First-principles data

* LaNiGe (space group I41md): DFT-r2SCAN electric field gradient V_zz at La -5.12 ×10²¹ V/m², EFG asymmetry parameter η at the La site 0.62, magnitude of e²qQ/h at the La site 25.5 MHz, position of the highest-frequency peak in the lanthanum NQR spectrum 5.24 MHz, electric field gradient V_zz at Ni 5.93 ×10²¹ V/m², EFG asymmetry parameter η at the Ni site 0.22
* Al2CrTi3 (space group Cmmm): DFT-r2SCAN L* 81, CIELAB a* -1, b* 2, C* value in CIELAB color space 2
* Ir2NiO6 (space group P321): r2SCAN+U occupation n_3d per Ni atom 8.1, occupied Ni 3d band center relative to the Fermi level -3.57 eV, occupation n_5d per Ir atom 6.5, occupied Ir 5d band center relative to the Fermi level -4.18 eV, occupation n_2p per O atom 4.9, occupied O 2p band center relative to the Fermi level -4.66 eV
* InLa5Ge2 (space group I4/mcm): DFT-r2SCAN formation enthalpy -0.74 eV/atom
* Al8WHf3 (space group R3m): DFT-r2SCAN volume-normalised absorption cross-section of a small spherical particle in water over 400–700 nm 11 μm²/μm³, volume-normalised absorption cross-section of a small spherical particle in water over 700–1350 nm 5.0 μm²/μm³
* BaPdAuAl2 (space group P4/nmm): DFT-r2SCAN intraband plasma frequency 4.29 eV, Fermi velocity v_F (rms) 5.82 ×10⁵ m/s, ρλ 16.3 ×10⁻¹⁶ Ω m², smallest principal plasma frequency 2.93 eV, maximum Drude plasma frequency 4.83 eV, best-axis ρλ 12.9 ×10⁻¹⁶ Ω m²
* Au2SrBa (space group P4/mmm): DFT-r2SCAN (remark: metallic, and in good metals electrons carry most of the heat) electronic heat conductivity λ_e at 300 K by the Wiedemann–Franz–Lorenz law 33 W m-1 K-1, B/G 2.36, longitudinal speed of sound 2.69 km s⁻¹, S-wave velocity V_S 1.40 km s⁻¹, mean sound velocity v_m 1.56 km s⁻¹, Debye temperature T_D 150 K, minimum lattice thermal conductivity 0.32 W m-1 K-1
* Sc2IrPt (space group Fm-3m): DFT-r2SCAN minimum Sc–Ir interatomic distance 2.81 Å, minimum Sc–Pt interatomic distance 2.81 Å
* Os2NBr8 (space group C2/m): r2SCAN+rVV10 formation enthalpy -0.18 eV/atom
* GaLaI (space group P-3m1): r2SCAN+rVV10 Ga–Ga nearest-neighbor distance 2.58 Å, minimum La–Ga interatomic distance 3.09 Å, minimum La–I interatomic distance 3.28 Å
* Rh3Cu2Sb (space group P-3m1): DFT-r2SCAN formation enthalpy -0.21 eV/atom
* TiNa2O2S (space group C2/c): DFT-r2SCAN average volume of sodium atoms by Bader partitioning 9.8 Å³, average volume of titanium atoms by Bader partitioning 8.2 Å³, average volume of oxygen atoms by Bader partitioning 18.1 Å³, average volume of sulfur atoms by Bader partitioning 38.6 Å³
* InAuMg3 (space group C2/m): DFT-r2SCAN L* 88, CIELAB a* -2, b* -2, C* value in CIELAB color space 3
* FeMnZr6 (space group Amm2): DFT-r2SCAN intraband plasma frequency 2.81 eV, Fermi velocity v_F (rms) 2.60 ×10⁵ m/s, ρλ 17.4 ×10⁻¹⁶ Ω m², smallest principal plasma frequency 2.23 eV, maximum Drude plasma frequency 3.69 eV, best-axis ρλ 10.5 ×10⁻¹⁶ Ω m²
* Na3Li3ZnF8 (space group R-3m): DFT-HSE06 computed E_g^dir 7.91 eV, computed SOC-corrected band gap 7.90 eV
* Ga3Au2La (space group C2/m): DFT-r2SCAN volume-normalised absorption cross-section of a small spherical particle in water over 400–700 nm 16 μm²/μm³, volume-normalised absorption cross-section of a small spherical particle in water over 700–1350 nm 5.3 μm²/μm³